Cd5S2Se3 in Imm2, (100) surface, 6.3 Å film / HSE / VBM depth below vacuum 6.3 eV
Zr2Br3ClI4 in P1 / r2SCAN+D3(BJ) / formation energy -1.6 eV/atom
Mo2VReS8 (molybdenum vanadium rhenium sulfide) in Cm, point defect Sb_S (site 6 of 8), substituted fraction x = 1/16 / vdW-DF-cx / DOS near EF (about ±0.4 eV) 0.254 states/eV per atom
Ca3CrN3 (calcium chromium nitride) in Cmcm, (001)-oriented surface, 12.5 Å thick / MS-B86bl (remark: doubtful: it includes the strain energy of another functional's geometry) / specific surface energy 0.7 J/m2
Ca2AgCu2 intermetallic in C2/c, (100)-oriented surface, 14.2 Å thick / HSE / work function φ 2.7 eV
Co4PtNi3 intermetallic in R3m, point defect Mn_Co (site 2 of 4), doped with 25% manganese / r²SCAN / DOS near EF (about ±0.4 eV) 0.911 states/eV per atom / degree of spin polarisation around EF -66.47 % / total magnetization of the cell 11.61 μ_B / maximum local spin moment 3.548 μ_B
PdAu intermetallic in Pmma, (100)-oriented surface, 9.3 Å thick / r²SCAN / specific surface energy 1.2 J/m2
Ta2Ru3In intermetallic in P4/mmm, neutral point defect V_Ta, 24 atoms/cell / r2SCAN+SOC / DOS near EF (about ±0.4 eV) 0.215 states/eV per atom